Calculated properties

We ran PBEsol, harmonic on HfVH3 in P4/nmm (element: H) and found that its one-dimensional root mean square displacement of hydrogen atoms at 298 K (PBEsol) is 0.130 Å.
We ran PBEsol, harmonic on orthorhombic HfTiH3 in Cmme, #67 (element: H) and found that its one-dimensional root mean square displacement of hydrogen atoms at 298 K (PBEsol) is 0.131 Å.